{"formula": "a-In–Ga–Zn–O with cation ratio In:Ga:Zn = 1:2:1", "case": "metal with a share of the trapped electrons at an O vacancy holding one H (charge -1; with two electrons trapped on metals)", "xc": "LAK on r2SCAN geometries", "remark": "such values missed their lab check; a learned potential made the glass; some sites may ionize in a larger cell; some sites aren't minima in HSE06; some sites include a lasting rearrangement of the glass; most sites are probably less stable than at charge +1", "mean abs(C_Q) of ⁷¹Ga for 21 sites with Ga as that atom [MHz]": 22.6, "minimum magnitude of C_Q(⁷¹Ga) over 21 such Ga sites [MHz]": 6.9, "maximum absolute ⁷¹Ga quadrupolar coupling constant C_Q among 21 sites where that atom is Ga [MHz]": 34.4, "1σ spread of the ⁷¹Ga NQCC (C_Q, absolute value) across 21 Ga-occupied sites [MHz]": 8.3}
{"formula": "amorphous ternary oxide containing indium and gallium in a mole ratio of 1 to 5", "case": "nearest metal to an H on metal at an O vacancy holding one H (charge -1; with two electrons trapped on metals)", "xc": "r2SCAN", "remark": "such values missed their lab check; a learned potential made the glass; some sites may ionize in a larger cell; some sites include a lasting rearrangement of the glass; most sites are probably less stable than at charge +1", "mean abs(C_Q) of ⁷¹Ga for 22 sites with Ga as that atom [MHz]": 21.3, "minimum magnitude of C_Q(⁷¹Ga) over 22 such Ga sites [MHz]": 7.9, "maximum absolute ⁷¹Ga quadrupolar coupling constant C_Q among 22 sites where that atom is Ga [MHz]": 37.9, "1σ spread of the ⁷¹Ga NQCC (C_Q, absolute value) across 22 Ga-occupied sites [MHz]": 7.8, "⁷¹Ga mean absolute C_Q over 11 sites bonded to 3 O and 1 H [MHz]": 22.0, "⁷¹Ga mean absolute C_Q over 10 sites bonded to 4 O and 1 H [MHz]": 19.4}
{"formula": "a-In–Ga–Zn–O with cation ratio In:Ga:Zn = 1:3:2", "case": "metal with a share of the trapped electrons at an O vacancy holding one H (charge -1; with two electrons trapped on metals)", "xc": "LAK on r2SCAN geometries", "remark": "such values missed their lab check; a learned potential made the glass; some sites may ionize in a larger cell; some sites aren't minima in HSE06; some sites include a lasting rearrangement of the glass; most sites are probably less stable than at charge +1", "mean abs(C_Q) of ⁷¹Ga for 22 sites with Ga as that atom [MHz]": 24.0, "minimum magnitude of C_Q(⁷¹Ga) over 22 such Ga sites [MHz]": 13.6, "maximum absolute ⁷¹Ga quadrupolar coupling constant C_Q among 22 sites where that atom is Ga [MHz]": 44.7, "1σ spread of the ⁷¹Ga NQCC (C_Q, absolute value) across 22 Ga-occupied sites [MHz]": 7.3}
{"formula": "a-In–Ga–Zn–O with cation ratio In:Ga:Zn = 3:1:2", "case": "metal with a share of the trapped electrons at interstitial H (charge -1; with two electrons trapped on metals)", "xc": "HSE06 on r2SCAN geometries", "remark": "such values missed their lab check; a learned potential made the glass; most sites may ionize in a larger cell; some sites include a lasting rearrangement of the glass; most sites are probably less stable than at charge +1", "mean abs(C_Q) of ⁷¹Ga for 7 sites with Ga as that atom [MHz]": 20.3, "minimum magnitude of C_Q(⁷¹Ga) over 7 such Ga sites [MHz]": 11.9, "maximum absolute ⁷¹Ga quadrupolar coupling constant C_Q among 7 sites where that atom is Ga [MHz]": 30.0, "1σ spread of the ⁷¹Ga NQCC (C_Q, absolute value) across 7 Ga-occupied sites [MHz]": 7.0}
{"formula": "a-In–Ga–Zn–O with cation ratio In:Ga:Zn = 3:1:1", "case": "metal with a share of the trapped electrons at interstitial H (charge -1; with two electrons trapped on metals)", "xc": "LAK on r2SCAN geometries", "remark": "such values missed their lab check; a learned potential made the glass; most sites may ionize in a larger cell; most sites include a lasting rearrangement of the glass; most sites are probably less stable than at charge +1", "mean abs(C_Q) of ⁷¹Ga for 9 sites with Ga as that atom [MHz]": 23.0, "minimum magnitude of C_Q(⁷¹Ga) over 9 such Ga sites [MHz]": 11.0, "maximum absolute ⁷¹Ga quadrupolar coupling constant C_Q among 9 sites where that atom is Ga [MHz]": 40.1, "1σ spread of the ⁷¹Ga NQCC (C_Q, absolute value) across 9 Ga-occupied sites [MHz]": 10.2}
{"formula": "a-In–Ga–Zn–O with cation ratio In:Ga:Zn = 1:4:1", "case": "metal with a share of the trapped electrons at an O vacancy holding one H (charge -1; with two electrons trapped on metals)", "xc": "HSE06 on r2SCAN geometries", "remark": "such values missed their lab check; a learned potential made the glass; some sites may ionize in a larger cell; some sites include a lasting rearrangement of the glass; most sites are probably less stable than at charge +1", "maximum absolute ⁷¹Ga quadrupolar coupling constant C_Q among 31 sites where that atom is Ga [MHz]": 46.2, "1σ spread of the ⁷¹Ga NQCC (C_Q, absolute value) across 31 Ga-occupied sites [MHz]": 9.6, "mean ⁷¹Ga quadrupolar coupling strength C_Q (magnitude) over 23 sites bonded to 3 O [MHz]": 25.0, "mean ⁷¹Ga quadrupolar coupling strength C_Q (magnitude) over 4 sites bonded to 4 O [MHz]": 20.3}
{"formula": "a-In–Ga–Zn–O with cation ratio In:Ga:Zn = 1:1:2", "case": "metal with a share of the trapped electrons at an O vacancy holding one H (charge -1; with two electrons trapped on metals)", "xc": "r2SCAN", "remark": "such values missed their lab check; a learned potential made the glass; some sites may ionize in a larger cell; some sites include a lasting rearrangement of the glass; most sites are probably less stable than at charge +1", "mean abs(C_Q) of ⁷¹Ga for 12 sites with Ga as that atom [MHz]": 22.5, "minimum magnitude of C_Q(⁷¹Ga) over 12 such Ga sites [MHz]": 14.0, "maximum absolute ⁷¹Ga quadrupolar coupling constant C_Q among 12 sites where that atom is Ga [MHz]": 32.5, "1σ spread of the ⁷¹Ga NQCC (C_Q, absolute value) across 12 Ga-occupied sites [MHz]": 5.8}
{"formula": "a-Ga2O3", "case": "nearest metal to an H on metal at an O vacancy holding one H (charge +1)", "xc": "LAK on r2SCAN geometries", "remark": "such values missed their lab check; a learned potential made the glass; some sites include a lasting rearrangement of the glass", "mean abs(C_Q) of ⁷¹Ga for 24 sites with Ga as that atom [MHz]": 20.4, "minimum magnitude of C_Q(⁷¹Ga) over 24 such Ga sites [MHz]": 6.7, "maximum absolute ⁷¹Ga quadrupolar coupling constant C_Q among 24 sites where that atom is Ga [MHz]": 41.4, "1σ spread of the ⁷¹Ga NQCC (C_Q, absolute value) across 24 Ga-occupied sites [MHz]": 8.0, "⁷¹Ga mean absolute C_Q over 14 sites bonded to 3 O and 1 H [MHz]": 21.7, "⁷¹Ga mean absolute C_Q over 10 sites bonded to 4 O and 1 H [MHz]": 18.4}
{"formula": "amorphous ternary oxide containing gallium and zinc in a mole ratio of 5 to 1", "case": "nearest metal to an H on metal at an O vacancy holding two H (charge +2)", "xc": "LAK on r2SCAN geometries", "remark": "such values missed their lab check; a learned potential made the glass", "mean abs(C_Q) of ⁷¹Ga for 8 sites with Ga as that atom [MHz]": 19.9, "minimum magnitude of C_Q(⁷¹Ga) over 8 such Ga sites [MHz]": 13.4, "maximum absolute ⁷¹Ga quadrupolar coupling constant C_Q among 8 sites where that atom is Ga [MHz]": 33.3, "1σ spread of the ⁷¹Ga NQCC (C_Q, absolute value) across 8 Ga-occupied sites [MHz]": 7.2}